Computed values

trigonal ZnSiN2(11-20) surface (space group P3m1), 9.2 Å thick | PBE0@PBE | calculated bandgap: 3.18 eV
BiSbSe2Te, two-dimensional (2D) nanosheet | LDA | EA: 4.94 eV
tetragonal Pb4SnSe5 (space group I4/mmm) | r2SCAN (remark: doubtful: it includes the strain energy of another functional's geometry) | formation energy from the elements: -0.64 eV/atom
rhombohedral PtAgCu3(11-20) surface (space group R3m), 5.5 Å thick | AM05 (remark: doubtful: it includes the strain energy of another functional's geometry) | surface energy: 1.95 J/m²
MnCo (space group P-6m2), (11-20) surface, 6.1 Å film | MEAM (force field) | surface energy: 1.80 J/m²
monoclinic ordered Sb2Se0.5Te2.5 (space group P2/m), two-dimensional (2D) nanosheet, N = 3 layers | PBE+D3(BJ) (remark: doubtful: the gap is so narrow that the bands may be inverted) | conduction-band effective mass: 0.09 mₑ
monoclinic Hf2ZrSe6 (space group C2/m), two-dimensional (2D) nanosheet, 1L nanosheet | PBE+D3(BJ) | ionization potential (IP): 5.48 eV
CdI2-type PtO2, two-dimensional (2D) nanosheet, N = 3 layers | rev-vdW-DF2 | conduction-band effective mass: 0.98 mₑ
SnSi5 (space group I-4m2), (100) surface, 7.9 Å film, hydrogen-capped | rSCAN | EA: 3.63 eV
Td-TaIrTe4, two-dimensional (2D) nanosheet, 1L nanosheet | r²SCAN+D3(BJ) | energy of cleavage: 0.43 J/m²
hexagonal Sc2SeTe2 (space group P-6m2), neutral Sc_{i} defect, 35-site supercell, all Δμ = 0 relative to the elemental phases | MACE-MPA-0 (machine-learned potential) | formation enthalpy: -1.40 eV
rhombohedral ordered In0.5Al0.5Sb(11-20) surface (space group R3m), 11.1 Å thick | LDA | ionization potential (IP): 4.90 eV